Computed values

Formula, Space group, Case, Functional, Remark, Energy relative to the Immm ordering [meV/atom]
orthorhombic Ba2SrCaP2O, Cmme, -, LDA, doubtful: it includes the strain energy of another functional's geometry, -8.205
NaIn2Br3, C2/c, C2 order with 56% unlike pairs, HSE06, -, 3.894
orthorhombic Sr2CaMgCl8, Pmmm, -, r²SCAN, -, 11.50
Sn2GeSe3, C2/m, C2/m order, r²SCANh, doubtful: it includes the strain energy of another functional's geometry, -0.321
monoclinic Al3P2As, C2/c, -, GFN1-xTB (tight binding), -, 0.756
monoclinic La6HfSc2, C2/m, "C2/m-type order, 33% pairs of dissimilar atoms", r²SCAN-L, doubtful: it includes the strain energy of another functional's geometry, -2.862